Calculated properties

Within HSE06, the (101) MnFe₂Ni₃ surface (space group P4/mmm) (slab thickness = 9.5 Å) is found to have a net moment of 2.03 μB per atom.
Within r2SCAN, the (100) YMnNiGe₂ surface (space group I4̄m2) (slab thickness = 4.0 Å) is found to have a net moment of 0.83 μB per atom.
Within HSE06, the (100) surface of Cd4FeOSe4 (space group I-4) (9.1 Å film) is found to have a net moment of 0.40 μB per atom.
Within PBEsol, the (100) surface of FeNi6 (space group I4/mmm) (4.9 Å film) is found to have a net moment of 1.00 μB per atom.